At the LDA level, Cs2F5GaHLi (Cm, no. 8) shows an alloy formation enthalpy from the P-3m1 parent compounds Cs2LiGaF6 and Cs2LiGaH6 of -21.28 meV atom⁻¹.